Calculated properties

DFT-r2SCAN gives Mg3CdO4 (Pmmm) an rms displacement u_rms of Mg along [100] at T = 298 K of 0.070 Å, a root-mean-square displacement of magnesium atoms along b at 298 K of 0.075 Å, a square root of the c-axis mean-square displacement (MSD) of Mg at 298 K of 0.071 Å, an rms displacement u_rms of Cd along [100] at T = 298 K of 0.068 Å, a root-mean-square displacement of cadmium atoms along b at 298 K of 0.058 Å and a square root of the c-axis mean-square displacement (MSD) of Cd at 298 K of 0.064 Å.
DFT-r2SCAN gives Zn2Sn3O8 (C2/m) (calculated at 300 K) a cubic force at classical thermal amplitudes (% of harmonic) of 16, a percent 4-phonon contribution to τ⁻¹ of heat-carrying phonons of 5 and a percent of lattice heat conduction due to interband phonon tunneling of 1.
r2SCAN+rVV10 and r2SCAN gives BiSb3Te6 (Cm) an averaged LO-phonon energy ELO of 15 meV.
DFT-r2SCAN predicts that inverse perovskite Ti3InN has a pressure coefficient dω/dp of the highest optical phonon of 7.1 cm-1/GPa, a Grüneisen parameter γi of the highest-wavenumber mode of 1.87, a lowest mode gamma of vibrations at 50 cm-1 or higher of 0.36 and a bulk modulus of 153 GPa.
DFT-r2SCAN predicts that AlSiCN (P3m1) has a total (electronic + ionic) dielectric constant of 9.4.
DFT-r2SCAN predicts that CdZnSi2As4 (I-4) has a position of the strongest infrared absorption band of 389 cm⁻¹, an absolute infrared intensity of the most intense band of 796 km/mol, a sum of IR intensities of 1707 km/mol and a max. polar LO freq. of 402 cm⁻¹.
DFT-r2SCAN predicts that huntite-type dysprosium aluminoborate has a max. polar LO freq. of 1468 cm⁻¹.
HSE06 with spin–orbit coupling gives mobile electrons in La2W2O9 (P-1) a Seebeck coefficient (1e+18 cm⁻³ doping, 300 K) of -661 μV/K, a Seebeck coefficient (1e+19 cm⁻³ doping, 300 K) of -463 μV/K, a Seebeck coefficient (1e+20 cm⁻³ doping, 300 K) of -268 μV/K and a Seebeck coefficient (1e+21 cm⁻³ doping, 300 K) of -88 μV/K.
HSE06 with spin–orbit coupling gives Cu4Mo5O17 (P-1) (remark: The electrons are so heavy that they may hop rather than move in bands, which the calculation assumes) a S (undoped, 900 K) of -174 μV/K.
HSE06 with spin–orbit coupling gives mobile electrons in HfZr2Pd4As4 (Pm) a Seebeck coefficient (1e+18 cm⁻³ doping, 300 K) of -4 μV/K, a Seebeck coefficient (1e+19 cm⁻³ doping, 300 K) of -4 μV/K, a Seebeck coefficient (1e+20 cm⁻³ doping, 300 K) of -7 μV/K and a Seebeck coefficient (1e+21 cm⁻³ doping, 300 K) of -14 μV/K.
DFT-r2SCAN gives La3AgSiSe7 (P6_3) a square root of the c-axis mean-square displacement (MSD) of Se at 298 K of 0.096 Å and a root-mean-square displacement of selenium perpendicular to the c axis at 298 K of 0.097 Å.
DFT-r2SCAN gives CdZnS2 (Pna2_1) a maximum phonon wavenumber of 331 cm⁻¹, a highest longitudinal-optic mode frequency at the Brillouin zone centre of 331 cm⁻¹, a mean vibrational frequency of 192 cm⁻¹, a TD derived from the average phonon frequency of 369 K, a widest phononic band gap of 68 cm⁻¹ and a zero-point energy correction of 35.7 meV/atom.
DFT-r2SCAN predicts that CsBe2(BO3)F2 (R32) (at 300 K) has a phonon frequency below which 50% of the heat is carried of 264 cm⁻¹ and a phonon frequency below which 90% of the heat is carried of 571 cm⁻¹.
r2SCAN+rVV10 predicts that Ba2Bi2O2Te3 (C2/m) (calculated at 600 K) has a heat-carrier mean free path (median) of 5.9 nm, a median group velocity of heat-carrying phonons of 1.4 km/s and a thermal-conductivity-weighted median phonon lifetime of 4.5 ps.
DFT-r2SCAN gives nickel triphosphide (NiP3) (Im-3) a SC transition temperature (mu star = 0.10) of 7.3 K and a SC transition temperature (mu star = 0.16) of 2.8 K.
DFT-r2SCAN predicts that UNi2Sn (Fm-3m) (remark: has imaginary modes; without LO-TO splitting) has a highest-frequency Γ mode without LO–TO splitting of 156 cm⁻¹.
r2SCAN with spin–orbit coupling gives valence-band holes in triclinic calcium arsenate fluoride apatite (remark: The holes are so heavy that they may hop rather than move in bands, which the calculation assumes) a (S²σ/τ)_max at room temperature of 3.1 ×10¹⁰ W/(m K² s), a (S²σ/τ)_max at T = 600 K of 4.1 ×10¹⁰ W/(m K² s) and a (S²σ/τ)_max at T = 900 K of 4.0 ×10¹⁰ W/(m K² s).
r2SCAN and r2SCAN+rVV10 predicts that MgZnSe2 (Cm) has a max. polar LO freq. of 340 cm⁻¹.
r2SCAN+rVV10 gives BiAlO3 (R-3) (calculated at 300 K) a κph ∥ a of 18 W/m·K, a κL along b of 18 W/m·K and a lattice thermal conductivity along the c axis of 3.3 W/m·K.
r2SCAN and HSE06 gives CuPtO2 (Pmna) a max. polar LO freq. of 655 cm⁻¹.
DFT-r2SCAN gives paracelsian (barium aluminum silicate) (calculated at 600 K) a 50% quantile of the κL-weighted phonon frequency distribution for a 100 nm grain size of 59 cm⁻¹ and a 90% quantile of the κL-weighted phonon frequency distribution for a 100 nm grain size of 436 cm⁻¹.
r2SCAN+rVV10 predicts that SrCaTe2 (R-3m) (remark: without LO-TO splitting) has a highest-frequency Γ mode without LO–TO splitting of 198 cm⁻¹.
DFT-r2SCAN gives KZnB3O6 (P-1) a minimum boron–oxygen bond distance d_min of 1.33 Å, a minimum zinc–oxygen bond distance d_min of 1.89 Å and a minimum potassium–oxygen bond distance d_min of 2.65 Å.
r2SCAN with spin–orbit coupling gives electrons in AuSb2S2 (P21/m) (remark: The undoped crystal's own electrons and holes change the coefficient by 10 μV/K or more up to 10²⁰ per cm³ at 300 K, up to 10²¹ at 600 K and up to 10²¹ at 900 K, and the second set's often at heavier doping and lower temperature too. Those values, of which some even have their sign reversed, hang on the overlap, and on giving electrons and holes the same relaxation time. r2SCAN can close a real gap. HSE06 gives these bands no gap) a Seebeck coefficient (1e+18 cm⁻³ doping, 600 K) of 5 μV/K, a Seebeck coefficient (1e+19 cm⁻³ doping, 600 K) of 5 μV/K, a Seebeck coefficient (1e+20 cm⁻³ doping, 600 K) of 5 μV/K and a Seebeck coefficient (1e+21 cm⁻³ doping, 600 K) of 1 μV/K.